Computed values

## amorphous In-Ga oxide (In:Ga = 3:1), In atom (bonded to 5 O and 1 H; to 6 O without the defect; 2.06 Å from the defect) at an O vacancy holding one H (charge +1; as H on metal; the missing O was bonded to 1 In and 2 Ga; nearest metals Ga at 1.8 Å, Ga at 2.2 Å, In at 2.3 Å, In at 3.2 Å and Ga at 3.2 Å)
LAK on r²SCAN geometries results
remark: such values missed their lab check, which had only other elements; a learned potential made the glass
¹¹⁵In quadrupolar coupling constant C_Q: 193 MHz

## non-crystalline In–Ga–Zn oxide with [In]:[Ga]:[Zn] = 2:1:1, In atom (bonded to 6 O; to 5 O without the defect; 3.16 Å from the defect) at interstitial H (charge -1; as H on metal; nearest metals In at 1.8 Å, Ga at 2.4 Å, In at 2.6 Å, In at 3.2 Å and Zn at 3.4 Å)
DFT (r2SCAN) results
remark: such values missed their lab check, which had only other elements; a learned potential made the glass; usually not the lowest form at this charge; includes a lasting rearrangement of the glass
¹¹⁵In quadrupolar coupling constant C_Q: -144 MHz
quadrupole asymmetry parameter η: 0.62

## non-crystalline InGaZnO4 formed by cooling at 270 kelvin per picosecond, In atom (bonded to 6 O at 2.06 to 2.30 Å), defect-free, melt-quenched sample 2
DFT (r2SCAN) results
remark: such values missed their lab check, which had only other elements; a learned potential made the glass
¹¹⁵In quadrupolar coupling constant C_Q: 181 MHz
quadrupole asymmetry parameter η: 0.74

## non-crystalline In–Ga–Zn oxide with [In]:[Ga]:[Zn] = 3:2:1, In atom (bonded to 6 O at 2.13 to 2.29 Å), defect-free, melt-quenched sample 2
r²SCAN with semicore states results
remark: such values missed their lab check, which had only other elements; a learned potential made the glass
¹¹⁵In quadrupolar coupling constant C_Q: 147 MHz

## non-crystalline In2O3, In atom (bonded to 5 O; to 4 O without the defect; 3.08 Å from the defect) at an O vacancy holding one H (charge +1; as H on metal; the missing O was bonded to 3 In; nearest metals In at 1.6 Å, In at 2.2 Å, In at 2.4 Å, In at 3.1 Å and In at 3.8 Å)
HSE06 on r²SCAN geometries results
remark: such values missed their lab check, which had only other elements; a learned potential made the glass; includes a lasting rearrangement of the glass
¹¹⁵In quadrupolar coupling constant C_Q: 166 MHz

## amorphous In-Ga-Zn oxide (In:Ga:Zn = 3:1:1), In atom (bonded to 6 O; 3.94 Å from the defect) at interstitial H (charge +1; as a hydroxyl; nearest metals In at 2.4 Å, In at 2.8 Å, Zn at 2.8 Å, In at 2.8 Å and In at 2.9 Å)
DFT (r2SCAN) results
remark: such values missed their lab check, which had only other elements; a learned potential made the glass
¹¹⁵In quadrupolar coupling constant C_Q: -168 MHz
quadrupole asymmetry parameter η: 0.14

## amorphous indium gallium oxide with an atomic In:Ga ratio of 1:1, In atom (bonded to 6 O at 2.05 to 2.54 Å), defect-free, melt-quenched sample 1
LAK on r²SCAN geometries results
remark: such values missed their lab check, which had only other elements; a learned potential made the glass
¹¹⁵In quadrupolar coupling constant C_Q: 289 MHz

## amorphous indium zinc oxide with an atomic In:Zn ratio of 1:1, In atom (neighbours O at 2.11, 2.16, 2.26, 2.30 and 2.38 Å; H at 1.86 Å; nearest metal Zn at 3.18 Å; 1.86 Å from the defect) at an O vacancy holding one H (charge +1; as H on metal; the missing O was bonded to 4 In; nearest metals In at 2.1 Å, In at 2.2 Å, In at 2.8 Å, Zn at 3.2 Å and In at 3.2 Å)
DFT (r2SCAN) results
remark: such values missed their lab check, which had only other elements; a learned potential made the glass; includes a lasting rearrangement of the glass
¹¹⁵In quadrupolar coupling constant C_Q: -249 MHz
quadrupole asymmetry parameter η: 0.79

## amorphous In-Ga-Zn oxide (In:Ga:Zn = 2:2:1), In atom (bonded to 5 O at 2.09 to 2.22 Å), defect-free, quenched sample 1
HSE06 on r²SCAN geometries results
remark: such values missed their lab check, which had only other elements; a learned potential made the glass
¹¹⁵In quadrupolar coupling constant C_Q: -169 MHz

## amorphous In-Ga-Zn oxide (In:Ga:Zn = 3:1:2), In atom (bonded to 5 O; 2.79 Å from the defect) at interstitial H (charge -1; as H on metal; nearest metals In at 1.7 Å, Zn at 2.4 Å, Zn at 2.4 Å, Zn at 2.5 Å and In at 2.8 Å)
LAK on r²SCAN geometries results
remark: such values missed their lab check, which had only other elements; a learned potential made the glass; usually not the lowest form at this charge
¹¹⁵In quadrupolar coupling constant C_Q: 212 MHz

## amorphous In-Ga-Zn oxide (In:Ga:Zn = 5:1:3), In atom (bonded to 5 O; to 6 O without the defect; 3.76 Å from the defect) at an O vacancy (charge +2; the missing O was bonded to 1 Ga and 2 Zn; nearest metals Zn at 2.4 Å, Ga at 2.5 Å, Zn at 2.7 Å, Zn at 3.0 Å and Zn at 3.4 Å)
LAK on r²SCAN geometries results
remark: such values missed their lab check, which had only other elements; a learned potential made the glass; includes a lasting rearrangement of the glass
¹¹⁵In quadrupolar coupling constant C_Q: 312 MHz

## amorphous In-Ga-Zn oxide (In:Ga:Zn = 4:2:3), In atom (bonded to 7 O at 2.15 to 2.40 Å), defect-free, quenched sample 3
r²SCAN with semicore states results
remark: such values missed their lab check, which had only other elements; a learned potential made the glass
¹¹⁵In quadrupolar coupling constant C_Q: -130 MHz